Calculated properties

Fe2Co3Pt3 intermetallic [P-4m2]; PET-OMat-S (machine-learned potential); elastic modulus C44: 147.4 GPa; Poisson's ratio (Voigt–Reuss–Hill average): 0.103; polycrystalline longitudinal sound velocity: 4.071 km s⁻¹; polycrystalline transverse sound velocity: 2.707 km s⁻¹; θ_D from elastic constants: 378.2 K
PbNbAsO6 [P312]; MACE-MPA-0 (machine-learned potential); elastic modulus C44: 30.12 GPa; Poisson's ratio (Voigt–Reuss–Hill average): 0.320; polycrystalline longitudinal sound velocity: 4.892 km s⁻¹; polycrystalline transverse sound velocity: 2.515 km s⁻¹; θ_D from elastic constants: 345.1 K